r²SCAN predicts that YCdZn in P-62m has a spectral width of the hyperbolic regime of 0.00 eV and an average interband ε₂ between 800 and 2500 nm of 26.

r²SCAN gives orthorhombic YMg2Ir in Cmcm a spectral width of the hyperbolic regime of 0.00 eV and an average interband ε₂ between 800 and 2500 nm of 31.

r2SCAN+rVV10 gives orthorhombic Hg2InBr in Cmcm a spectral width of the hyperbolic regime of 0.29 eV and an average interband ε₂ between 800 and 2500 nm of 1.5.

r²SCAN gives IrB in P4/nmm a spectral width of the hyperbolic regime of 0.00 eV and an average interband ε₂ between 800 and 2500 nm of 27.

r²SCAN gives trigonal Ag4ZnGa7 in P-3m1 a spectral width of the hyperbolic regime of 0.00 eV and an average interband ε₂ between 800 and 2500 nm of 68.

r²SCAN gives orthorhombic Na3Sr7Pt2 in Cmmm a spectral width of the hyperbolic regime of 0.00 eV and an average interband ε₂ between 800 and 2500 nm of 26.

r²SCAN gives tetragonal FeCu5Ga2 in P4/mmm a spectral width of the hyperbolic regime of 0.00 eV and an average interband ε₂ between 800 and 2500 nm of 27.

r²SCAN predicts that hexagonal BaGa2Sn3 in P6/mmm has a spectral width of the hyperbolic regime of 0.00 eV and an average interband ε₂ between 800 and 2500 nm of 61.

r²SCAN predicts that monoclinic RhPt2Zn6 in C2/m has a spectral width of the hyperbolic regime of 0.00 eV and an average interband ε₂ between 800 and 2500 nm of 33.

r²SCAN gives rhombohedral Sc2ZrS in R3m a spectral width of the hyperbolic regime of 0.00 eV and an average interband ε₂ between 800 and 2500 nm of 29.

r²SCAN gives tetragonal Sr2Pd3AgAs4 in P-4m2 a spectral width of the hyperbolic regime of 0.00 eV and an average interband ε₂ between 800 and 2500 nm of 37.

r²SCAN predicts that tetragonal CuAgGa4 in P4/mmm has a spectral width of the hyperbolic regime of 0.00 eV and an average interband ε₂ between 800 and 2500 nm of 43.

r2SCAN+rVV10 gives rhombohedral La2MgN in R3m a spectral width of the hyperbolic regime of 0.00 eV and an average interband ε₂ between 800 and 2500 nm of 39.

r²SCAN predicts that hexagonal CaPt2Zn3 in P6/mmm has a spectral width of the hyperbolic regime of 0.00 eV and an average interband ε₂ between 800 and 2500 nm of 38.

r²SCAN predicts that monoclinic NiCuZn4 in C2/m has a spectral width of the hyperbolic regime of 0.00 eV and an average interband ε₂ between 800 and 2500 nm of 32.

r²SCAN gives tetragonal BaY4In5 in P4/mmm a spectral width of the hyperbolic regime of 0.00 eV and an average interband ε₂ between 800 and 2500 nm of 31.